Compound & Theory & Remark & Result & lab value \\
\hline
Al$_{0.375}$Ga$_{0.625}$As$_{0.8125}$P$_{0.1875}$–Al$_{0.8125}$Ga$_{0.1875}$As$_{0.3125}$P$_{0.6875}$ heterointerface on GaAs(001) & HSE06 + SOC & - & conduction band offset E$_c$(second layer) − E$_c$(first layer) -0.419 eV; valence band offset E$_v$(first layer) − E$_v$(second layer) 0.407 eV; computed energy gap of the first layer 1.884 eV; computed energy gap of the second layer 1.872 eV & - \\
Si/Ge on Si(001) & HSE06 + SOC & - & conduction band offset E$_c$(second layer) − E$_c$(first layer) 0.392 eV; valence band offset E$_v$(first layer) − E$_v$(second layer) -1.060 eV; computed energy gap of the first layer 1.123 eV; computed energy gap of the second layer 0.455 eV & the interface of Si with Ge: conduction band offset = 0.15 eV (in size, n-N heterojunction, current-voltage), valence band offset = 0.21 eV (in size, capacitance-voltage) \\
In$_{0.625}$Ga$_{0.375}$P–AlAs$_{0.875}$P$_{0.125}$ heterointerface on GaAs(110) & HSE06 + SOC & - & conduction band offset E$_c$(second layer) − E$_c$(first layer) 0.018 eV; valence band offset E$_v$(first layer) − E$_v$(second layer) 0.209 eV; computed energy gap of the first layer 1.761 eV; computed energy gap of the second layer 1.987 eV & - \\
Al$_{0.1875}$Ga$_{0.8125}$P–AlAs$_{0.5625}$P$_{0.4375}$ heterointerface on GaAs$_{0.375}$P$_{0.625}$(001) & HSE06 + SOC & - & conduction band offset E$_c$(second layer) − E$_c$(first layer) -0.282 eV; valence band offset E$_v$(first layer) − E$_v$(second layer) 0.166 eV; computed energy gap of the first layer 2.058 eV; computed energy gap of the second layer 1.942 eV & - \\
β-Al1.25Ga0.75O3/β-Al1.5In0.25Ga0.25O3 on β-Al1.5Ga0.5O3(−201) & a dielectric-dependent hybrid + SOC & - & conduction band offset E$_c$(second layer) − E$_c$(first layer) -0.116 eV; computed energy gap of the first layer 6.748 eV; computed energy gap of the second layer 6.411 eV & - \\
InAs$_{0.125}$P$_{0.875}$–In$_{0.875}$Ga$_{0.125}$As$_{0.6875}$P$_{0.3125}$ heterointerface on InP(001) & HSE06 + SOC & - & conduction band offset E$_c$(second layer) − E$_c$(first layer) -0.256 eV; valence band offset E$_v$(first layer) − E$_v$(second layer) -0.310 eV; computed energy gap of the first layer 1.234 eV; computed energy gap of the second layer 0.668 eV & - \\
Si0.125Ge0.875/GaAs on GaAs(110) & HSE06 + SOC & this method failed a lab check: barrier for electrons & conduction band offset E$_c$(second layer) − E$_c$(first layer) 0.038 eV & - \\
Hg$_{0.375}$Mg$_{0.625}$S$_{0.8125}$Te$_{0.1875}$–Hg$_{0.125}$Cd$_{0.875}$S heterointerface on InP(001) & HSE06 + SOC & - & conduction band offset E$_c$(second layer) − E$_c$(first layer) -0.300 eV; valence band offset E$_v$(first layer) − E$_v$(second layer) 0.306 eV; computed energy gap of the first layer 1.829 eV; computed energy gap of the second layer 1.835 eV & - \\
Ge–Si$_{0.3125}$Ge$_{0.5625}$Sn$_{0.125}$ heterointerface on Ge(001) & HSE06 + SOC & - & conduction band offset E$_c$(second layer) − E$_c$(first layer) 0.015 eV; valence band offset E$_v$(first layer) − E$_v$(second layer) 0.055 eV; computed energy gap of the first layer 0.716 eV; computed energy gap of the second layer 0.785 eV & - \\
GaSb/Al0.5Ga0.5Sb on GaSb(110) & HSE06 + SOC & - & conduction band offset E$_c$(second layer) − E$_c$(first layer) 0.351 eV; valence band offset E$_v$(first layer) − E$_v$(second layer) 0.207 eV; computed energy gap of the first layer 0.593 eV; computed energy gap of the second layer 1.152 eV & - \\
Al$_{0.25}$Ga$_{0.75}$N–Al$_{0.5}$Ga$_{0.5}$N heterointerface on Al$_{0.25}$Ga$_{0.75}$N(0001) & HSE06 + SOC & - & conduction band offset E$_c$(second layer) − E$_c$(first layer) 0.290 eV; computed energy gap of the first layer 3.766 eV; computed energy gap of the second layer 4.231 eV & - \\
β-AlIn0.25Ga0.75O3/β-Al0.5Ga1.5O3 on β-Ga2O3(−201) & a dielectric-dependent hybrid + SOC & - & conduction band offset E$_c$(second layer) − E$_c$(first layer) -0.313 eV; computed energy gap of the first layer 5.746 eV; computed energy gap of the second layer 5.409 eV & - \\
In$_{0.4375}$Ga$_{0.5625}$As–InAs$_{0.0625}$P$_{0.9375}$ heterointerface on In$_{0.9375}$Ga$_{0.0625}$P(110) & HSE06 + SOC & - & conduction band offset E$_c$(second layer) − E$_c$(first layer) 0.287 eV; valence band offset E$_v$(first layer) − E$_v$(second layer) 0.372 eV; computed energy gap of the first layer 0.670 eV; computed energy gap of the second layer 1.330 eV & - \\
In$_{0.375}$Ga$_{0.625}$Sb–In$_{0.25}$Al$_{0.75}$Sb heterointerface on In$_{0.25}$Al$_{0.75}$Sb(110) & HSE06 + SOC & - & conduction band offset E$_c$(second layer) − E$_c$(first layer) 0.790 eV; valence band offset E$_v$(first layer) − E$_v$(second layer) 0.353 eV; computed energy gap of the first layer 0.271 eV; computed energy gap of the second layer 1.415 eV & - \\
In$_{0.625}$Al$_{0.3125}$Ga$_{0.0625}$Sb–In$_{0.75}$Al$_{0.25}$As$_{0.125}$Sb$_{0.875}$ heterointerface on In$_{0.8125}$Ga$_{0.1875}$Sb(001) & HSE06 + SOC & - & conduction band offset E$_c$(second layer) − E$_c$(first layer) -0.191 eV; valence band offset E$_v$(first layer) − E$_v$(second layer) 0.009 eV; computed energy gap of the first layer 0.528 eV; computed energy gap of the second layer 0.346 eV & - \\
AgSbO3/PbTiO3 on AgSbO3(001) & a dielectric-dependent hybrid + SOC & this method failed a lab check: barrier for electrons & conduction band offset E$_c$(second layer) − E$_c$(first layer) 1.980 eV & - \\
In$_{0.0625}$Al$_{0.9375}$As–In$_{0.375}$Al$_{0.625}$As$_{0.4375}$P$_{0.5625}$ heterointerface on GaAs(001) & HSE06 + SOC & - & conduction band offset E$_c$(second layer) − E$_c$(first layer) 0.031 eV; valence band offset E$_v$(first layer) − E$_v$(second layer) 0.045 eV; computed energy gap of the first layer 1.923 eV; computed energy gap of the second layer 1.999 eV & - \\
Na$_{0.5}$Ag$_{0.5}$NbO$_3$–AgNbO$_3$ heterointerface on LaGa$_{0.75}$Sc$_{0.25}$O$_3$(001) & a dielectric-dependent hybrid + SOC & this method failed a lab check: barrier for electrons & conduction band offset E$_c$(second layer) − E$_c$(first layer) -0.105 eV & - \\
Mg$_{0.1875}$Zn$_{0.8125}$O–ZnO heterointerface on ZnO(0001) & HSE06 + SOC & - & conduction band offset E$_c$(second layer) − E$_c$(first layer) -0.268 eV; computed energy gap of the first layer 2.857 eV; computed energy gap of the second layer 2.472 eV & - \\
In$_{0.25}$Ga$_{0.75}$P–In$_{0.125}$Al$_{0.875}$P heterointerface on GaAs(110) & HSE06 + SOC & - & conduction band offset E$_c$(second layer) − E$_c$(first layer) -0.233 eV; valence band offset E$_v$(first layer) − E$_v$(second layer) 0.424 eV; computed energy gap of the first layer 1.899 eV; computed energy gap of the second layer 2.090 eV & - \\
PbHf$_{0.75}$Ge$_{0.25}$O$_3$–SrZrO$_3$ heterointerface on SrZrO$_3$(001) & a dielectric-dependent hybrid + SOC & this method failed a lab check: barrier for electrons & conduction band offset E$_c$(second layer) − E$_c$(first layer) 1.322 eV & - \\
AlAs/In0.25Ga0.75P on Al0.5Ga0.5As(001) & HSE06 + SOC & - & conduction band offset E$_c$(second layer) − E$_c$(first layer) 0.105 eV; valence band offset E$_v$(first layer) − E$_v$(second layer) -0.190 eV; computed energy gap of the first layer 1.982 eV; computed energy gap of the second layer 1.896 eV & - \\
In0.5625Al0.4375As0.6875P0.3125/InP on InP(001) & HSE06 + SOC & - & conduction band offset E$_c$(second layer) − E$_c$(first layer) -0.265 eV; valence band offset E$_v$(first layer) − E$_v$(second layer) 0.140 eV; computed energy gap of the first layer 1.509 eV; computed energy gap of the second layer 1.384 eV & - \\
InAs–In$_{0.8125}$Al$_{0.1875}$As heterointerface on InAs(001) & HSE06 + SOC & - & conduction band offset E$_c$(second layer) − E$_c$(first layer) 0.240 eV; valence band offset E$_v$(first layer) − E$_v$(second layer) 0.049 eV; computed energy gap of the first layer 0.300 eV; computed energy gap of the second layer 0.589 eV & - \\
In0.0625Ga0.9375As/Al0.6875Ga0.3125As on In0.0625Ga0.9375As(001) & HSE06 + SOC & - & conduction band offset E$_c$(second layer) − E$_c$(first layer) 0.375 eV; valence band offset E$_v$(first layer) − E$_v$(second layer) 0.397 eV; computed energy gap of the first layer 1.169 eV; computed energy gap of the second layer 1.942 eV & - \\
In$_{0.3125}$Ga$_{0.6875}$Sb–InP$_{0.4375}$Sb$_{0.5625}$ heterointerface on In$_{0.3125}$Ga$_{0.6875}$Sb(001) & HSE06 + SOC & - & conduction band offset E$_c$(second layer) − E$_c$(first layer) -0.209 eV; valence band offset E$_v$(first layer) − E$_v$(second layer) 0.297 eV; computed energy gap of the first layer 0.282 eV; computed energy gap of the second layer 0.370 eV & - \\
Ba0.5Pb0.5Hf0.5Ge0.5O3/BaSnO3 on Ca0.5Pb0.5ZrO3(001) & a dielectric-dependent hybrid + SOC & this method failed a lab check: barrier for electrons & conduction band offset E$_c$(second layer) − E$_c$(first layer) -1.896 eV & - \\
In0.1875Ga0.8125As0.625P0.375/AlAs0.5625P0.4375 on GaAs(001) & HSE06 + SOC & - & conduction band offset E$_c$(second layer) − E$_c$(first layer) -0.123 eV; valence band offset E$_v$(first layer) − E$_v$(second layer) 0.576 eV; computed energy gap of the first layer 1.461 eV; computed energy gap of the second layer 1.914 eV & - \\
In$_{0.625}$Ga$_{0.375}$As$_{0.9375}$P$_{0.0625}$–In$_{0.5}$Al$_{0.5}$As heterointerface on InP(110) & HSE06 + SOC & - & conduction band offset E$_c$(second layer) − E$_c$(first layer) 0.532 eV; valence band offset E$_v$(first layer) − E$_v$(second layer) 0.281 eV; computed energy gap of the first layer 0.606 eV; computed energy gap of the second layer 1.420 eV & - \\
LaAl$_{0.5}$In$_{0.5}$O$_3$–KNbO$_3$ heterointerface on KNbO$_3$(001) & a dielectric-dependent hybrid + SOC & this method failed a lab check: barrier for electrons & conduction band offset E$_c$(second layer) − E$_c$(first layer) -3.004 eV & - \\
GaAs$_{0.875}$P$_{0.125}$–Al$_{0.9375}$Ga$_{0.0625}$As heterointerface on Al$_{0.9375}$Ga$_{0.0625}$As(001) & HSE06 + SOC & - & conduction band offset E$_c$(second layer) − E$_c$(first layer) 0.091 eV; valence band offset E$_v$(first layer) − E$_v$(second layer) 0.533 eV; computed energy gap of the first layer 1.365 eV; computed energy gap of the second layer 1.990 eV & - \\
Al$_{0.6875}$Ga$_{0.3125}$As$_{0.4375}$P$_{0.5625}$–GaAs$_{0.4375}$P$_{0.5625}$ heterointerface on In$_{0.125}$Ga$_{0.875}$P(001) & HSE06 + SOC & - & conduction band offset E$_c$(second layer) − E$_c$(first layer) 0.400 eV; valence band offset E$_v$(first layer) − E$_v$(second layer) -0.388 eV; computed energy gap of the first layer 1.956 eV; computed energy gap of the second layer 1.968 eV & - \\